Simulation summary

crystal, system, theory, remark, result
"amorphous Si2N2O with 1.7 NH2, 3.4 OH and 3.4 NH per nm²", "etch step (*N)(*O)2SiF + HF(g) + H2O(g) → (*N)(*O)SiF2 + *OH + H2O(g) (HF breaking the Si-O back bond, with H2O as the proton's relay), at the Si that starts bonded to F at 1.59, O at 1.62, O at 1.62 and N at 1.70 Å, whose 1.62 Å bond breaks, 1.18 nm² cell", rev-vdW-DF2//r²SCAN+rVV10, "not checked against measurements; one patch of a glass that a learned potential made; one site of one small amorphous model; the surface is metastable, as it has a lower form", "coadsorption energy E_coads of both reactant molecules (negative = bound) -1.47 eV; ΔE_rxn (separated reactants → separated products, best site found) -0.39 eV"
amorphous In-Ga-Zn oxide (In:Ga:Zn = 2:1:3), "O atom (neighbours In at 2.13 Å (which has 5 O), In at 2.16 Å (5 O), In at 2.23 Å (6 O), In at 2.27 Å (6 O); 2.84 Å from the defect) at an O vacancy (charge 0; the missing O was bonded to 1 In, 1 Ga and 1 Zn; nearest metals Ga at 1.7 Å, Zn at 1.7 Å, In at 2.2 Å, In at 3.0 Å and Zn at 3.3 Å)", LAK on r²SCAN geometries, such values missed their lab check; a learned potential made the glass, ¹⁷O quadrupolar coupling constant C_Q 2.40 MHz; EFG tensor asymmetry 0.45
AlN (aluminium nitride), "complex of an Al monovacancy and Y at the Al position, charge -2, spin 1/2, about Cs symmetry, nucleus: Al with 4 N at 1.86 to 1.92 Å, 1.86 Å from the atom with the most spin, mean of 2 alike", r²SCAN on HSE06 geometries, -, ²⁷Al quadrupolar coupling constant 5.06 MHz; net unpaired spin inside the atomic Voronoi polyhedron -0.001 electrons
hafnon (hafnium(IV) silicate), "Mn at the Hf position, charge 0, spin 3/2, about C2v symmetry, nucleus: Hf with 8 O at 2.09 to 2.27 Å, 3.47 Å from the atom with the most spin, mean of 2 alike", r²SCAN on HSE06 geometries, hardly checked against measurements for such a metal; the isotropic part lacks core polarization, ¹⁷⁷Hf Fermi contact hyperfine interaction 2.15 MHz; ¹⁷⁷Hf dipolar HFC A_dip (A∥ = A_iso + 2A_dip) 0.21 MHz
gaseous AlH2(OMe), name: dihydrido(methoxo)aluminium, binary-encounter-Bethe (BEB) theory on G0W0 levels//ωB97X-D3(BJ), not checked against measurements, Maxwellian EII rate coefficient at kT_e = 2 eV 1.6e-16 m³/s; Maxwellian EII rate coefficient at kT_e = 3 eV 1.5e-15 m³/s; Maxwellian EII rate coefficient at kT_e = 5 eV 1.1e-14 m³/s; Maxwellian EII rate coefficient at kT_e = 10 eV 5.8e-14 m³/s
substitutional Au on the W site in amorphous WSi2, mean over sites, DFT-r2SCAN, not checked against measurements; a learned potential made the glass, E_sub with μ_Au and μ_W set to the bulk elements 1.44 eV
a-InGaZnO (In:Ga:Zn = 4:1:1), "O atom (bonded to 3 In and 1 Ga; to 2 In and 1 Ga without the defect; 3.03 Å from the defect) at interstitial H (charge -1; as a hydroxyl; nearest metals In at 2.5 Å, In at 2.7 Å, In at 2.8 Å, In at 3.2 Å and In at 3.3 Å)", DFT-r2SCAN, "not checked against measurements; a learned potential made the glass; metals trap two of the electrons, and in HSE06 such forms are almost never as stable as charge +1; includes a lasting rearrangement of the glass; without the cell's charged background, about 0.2 eV higher per unit of positive charge; with the core hole its sign may differ", "initial-state O 1s core-level shift (CLS) from the mean O binding energy in the defect-free film 0.35 eV; O 1s binding energy shift in the initial-state approximation, relative to the same atom without the defect 0.37 eV"
amorphous oxide of In and Zn in the atomic ratio 1:5, "In atom (bonded to 5 O at 2.08 to 2.24 Å), defect-free, quenched sample 5", r²SCAN with semicore states, "such values missed their lab check, which had only other elements; a learned potential made the glass", ¹¹⁵In quadrupole coupling C_Q (eQV_zz/h) -197 MHz